DFT results

a-InGaZnO$_{4}$ cooled at a rate of 3 × 10¹² K/s, O atom (bonded to 2 In and 1 Zn at 1.86 to 2.09 Å), pristine, quenched model 1; r²SCAN with semicore states (remark: such values missed their lab check; a learned potential made the glass); oxygen-17 quadrupolar coupling C_Q: 5.12 MHz